2H-MoS2, O–N defect pair (O(S)–N(S)), polytype 2H, measured unit-cell dimensions, charge q = -1 by DFT (r2SCAN) (remark: such values missed their lab check, which had only other elements) → initial-state Mo 3d binding-energy shift from the perfect crystal (mean over 3 atoms 1.7 Å from the defect's centre) -0.24 eV, initial-state S 2p binding-energy shift from the perfect crystal (mean over 4 atoms 3.4 Å from the defect's centre) -0.46 eV, initial-state S 2p binding-energy shift from the perfect crystal (mean over 7 atoms 3.5 Å from the defect's centre) -0.46 eV